First-principles data

1. orthorhombic Al$_2$VO$_4$ (space group Imma, orthorhombic): r2SCAN+U maximum on-site magnetic moment 2.13 μ_B, magnetization 0.00 T, energetic preference for ferromagnetism over the lowest-lying alternative ordering -229 meV per magnetic atom
2. rhombohedral YMgFeCo$_3$ (space group R3m, rhombohedral): r²SCAN maximum on-site magnetic moment 2.72 μ_B, magnetization 0.86 T, magnitude of the spin polarization at the Fermi level 43 %, energetic preference for ferromagnetism over the lowest-lying alternative ordering 95 meV per magnetic atom
3. Be2AsN3 (space group Cmc21): a learned potential, on a structure that the potential relaxed and DFT didn't MLIP-relaxed volume (no DFT relaxation) 8.51 Å3/atom, MLIP formation energy (MLIP-relaxed structure, no DFT relaxation) -0.688 eV per atom, ΔE$_{MLIP}$ vs. competing phases (MLIP-relaxed, not DFT-relaxed) 6 meV per atom
4. rhombohedral Mn$_2$InUO$_6$ (space group R3, rhombohedral): r2SCAN+U heat of formation -2.6 eV per atom
5. cubic Cu$_2$CdMn$_3$O$_8$ (space group P4$_3$32, cubic): r2SCAN+rVV10 bulk modulus K 165 GPa
6. cubic RbW$_4$O$_{12}$ (space group Im$\bar{3}$m, cubic): r²SCAN heat of formation -2.3 eV per atom
7. triclinic Ta$_2$NbO$_8$ (space group P$\bar{1}$, triclinic): r²SCAN shear modulus G 64 GPa, E 174 GPa
8. La2Co4Cu5Ag (space group Cmmm): r²SCAN heat of formation 0.0 eV per atom
9. orthorhombic ScNi$_2$SiB$_2$ (space group Cmmm, orthorhombic): r²SCAN heat of formation -0.4 eV per atom
10. hexagonal La$_3$MnBi$_5$ (space group P6$_3$/mcm, hexagonal): r²SCAN heat of formation -0.8 eV per atom
11. AcVGe3 (space group P63/mmc): PBEsol magnetic moment 0.0 μ_B/atom
12. monoclinic ScSb$_3$S$_6$ (space group P2$_1$/m, monoclinic): r2SCAN+rVV10 crystal density 4.20 g cm⁻³, ΔE vs. competing phases 8 meV per atom, E$_{coh}$ 3.89 eV per atom
13. orthorhombic CoNi$_2$ (space group Pnma, orthorhombic), double counting: fixed, kelvin: 600: PBEsol+DMFT at 600 K with a fixed double counting magnetic-ion character at the poorer band edge in DMFT, set to 0 if gapless or if a wide band determines the gap 0.00 %
14. orthorhombic Fe$_3$Ge (space group Immm, orthorhombic): r²SCAN bulk modulus K 151 GPa
15. rhombohedral MnCu$_3$Al$_4$ (space group R$\bar{3}$m, rhombohedral): r²SCAN bulk modulus K 108 GPa
16. rhombohedral KSr$_5$Ru$_3$Ta$_2$O$_{18}$ (space group R3, rhombohedral): r²SCAN maximum on-site magnetic moment 1.40 μ_B, magnetization 0.00 T, magnitude of the spin polarization at the Fermi level 0.00 %, energetic preference for ferromagnetism over the lowest-lying alternative ordering -26.5 meV per magnetic atom
17. monoclinic SrMnRuO$_5$ (space group C2, monoclinic): r²SCAN stabilization energy of the best altermagnetic state over the best non-altermagnetic state 0.0 meV per magnetic atom
18. monoclinic PbNdMgOsO$_6$ (space group P2$_1$, monoclinic): HSE06 (remark: 4f levels left out) theoretical E$_{gap}$ 2.2 eV
19. cubic TaNb$_3$Mn$_8$Sn$_4$ (space group Pm$\bar{3}$m, cubic), (210)-oriented surface: r²SCAN surface energy γ 1.5 J/m²
20. Sc2WCoOs4B2 (space group P4/mmm): r²SCAN magnetic moment 0.0 μ_B/atom
21. YMoSe3 (space group Pnma): r2SCAN+rVV10 heat of formation -1.3 eV per atom
22. ScGaTe2Se (space group Cmc21): r2SCAN+rVV10 theoretical minimum direct band gap 0.81 eV
23. rhombohedral CaTiSe$_2$ (space group R$\bar{3}$m, rhombohedral): r²SCAN average volume per atom 22 Å3/atom
24. Ta3C (space group C2/m), no spin: r²SCAN crystal density 15.38 g cm⁻³, E$_{coh}$ 8.35 eV per atom, DOS(E$_F$) 0.468 per eV per atom